Computed values

[r²SCAN] monoclinic AgBi5Nb4O18 [Cm]: electron density of states mass = 2.6 m_e, effective density of conduction states at 300 K = 1e+20 per cm³, distance to the next conduction band = 0.00 eV, hole mass = 5.3 m_e, hole density of states mass = 9.3 m_e, effective density of valence states at 300 K = 7.1e+20 per cm³
[r2SCAN+rVV10] monoclinic TlTaS4 [C2/c]: computed band gap = 1.21 eV
[r²SCAN] LaScPd2Ge2 [P-3m1]: interband ε2 (3 eV) = 11, interband ε2 (5 eV) = 10
[r²SCAN] tetragonal WRhPdPt [P4mm]: plasma frequency = 6.83 eV, rms Fermi velocity = 6.10 ×10⁵ m/s, resistivity times mean free path = 6.65 ×10⁻¹⁶ Ω m², lowest plasma frequency = 4.31 eV, highest plasma frequency = 7.79 eV, resistivity times mean free path along best axis = 5.19 ×10⁻¹⁶ Ω m²